Simulation summary

We ran r²SCAN+rVV10 on the reaction La-O + HBr → La-Br + H-O of one molecule with one La-O bond in LaAlO3 in non-crystalline form (at one 2.32 Å bond picked for a low product, with the attacked La bonded to 6 O, and the leaving O to 4 La at angles of 108°, 112° and 126° to the bond, in the product) (remark: a learned potential made the glass; other bonds change too; the molecule falls apart with no barrier; the attacked bond doesn't fully break) and found that its interatomic distance from the attacked La center to the leaving-group O is 2.47 Å, its distance between the attacked La and the Br of the molecule is 3.08 Å, its r(Br_mol···H_transferred) is 3.40 Å and its O···H distance (leaving atom to transferred atom) is 1.00 Å.